r²SCAN+rVV10 run on InAsSe3 [Cmc21] finished: volume = 24.8 Å³/atom